1. wurtzite GaN with Mg on 16.7% of the cation sites and Ta on 8.33% of the cation sites, stress-free, one quasi-random Ga36Mg8Ta4N48 cell, lowest unconstrained path found for polarization reversal in 48 formula units: GGA-PBEsol (remark: not checked against measurements) switching barrier 98.9 meV per formula unit
2. SiH2Cl2 adsorbed on Si-terminated PtSi(011) (axes b < a < c) precovered with 3.8 CH2CHCH2 per nm², 1.58 nm² cell: rev-vdW-DF2 net Bader charge on the adsorbate -0.01 e, work function change on adsorption -0.16 eV, highest harmonic wavenumber of the adsorbate 2212 cm-1
3. SiMe3(NHSiMe3) adsorbed on Si0.5Ge0.5(100)-(2×1), with one Cl on each dimer atom, coverage 0.82 per nm², intact: r2SCAN+rVV10 (remark: one random arrangement of the alloy) shortest nonbonded distance from adsorbate H to surface Cl 2.96 Å
4. Al(CH3)3 on γ-TiAl(110), Al-terminated, precovered with I (6.6 nm⁻²), surface cell area 1.37 nm²: optB88-vdW//rev-vdW-DF2 (remark: the same calculation in rev-vdW-DF2 missed its lab check on clean surfaces; the surface itself rearranges; an adsorbed state may be short-lived; may include a further rebuilding of the surface; it binds differently on the clean surface) change in adsorption energy from the clean surface (positive if weaker) 0.28 eV
5. VN (vanadium nitride) in P-6m2, Re_i: RPBE on r2SCAN geometries (remark: not checked against measurements; it pushes an atom of V off its site) solution energy (against bulk Re) 11.03 eV
6. amorphous indium gallium zinc oxide with an atomic ratio of In:Ga:Zn = 3:2:1, Ga atom (bonded to 5 O at 1.86 to 1.98 Å), defect-free, melt-quenched sample 7: LAK on r2SCAN geometries (remark: such values missed their lab check; a learned potential made the glass; the sign means little, as η is near 1) quadrupole coupling C_Q of ⁷¹Ga 8.5 MHz
7. amorphous indium gallium zinc oxide with an atomic ratio of In:Ga:Zn = 3:1:1, Zn atom (with a share of the trapped electrons; neighbours O at 1.97, 2.00 and 2.04 Å; nearest metal In at 2.56 Å; 4.96 Å from the defect) at interstitial H (charge -1; as a hydroxyl; nearest metals Zn at 2.6 Å, In at 2.9 Å, In at 2.9 Å, Ga at 3.0 Å and In at 3.1 Å): LAK on r2SCAN geometries (remark: such values missed their lab check; a learned potential made the glass; it may ionize in a larger cell; metals trap two of the electrons, and in HSE06 such forms are almost never as stable as charge +1; the sign means little, as η is near 1) quadrupole coupling C_Q of ⁶⁷Zn -10.5 MHz, field-gradient asymmetry η 0.94
8. a single Pb adatom on Ti(0001): RPBE (remark: the same calculation in r2SCAN+rVV10 missed its lab check on barriers) hopping diffusion barrier in the easiest direction 0.052 eV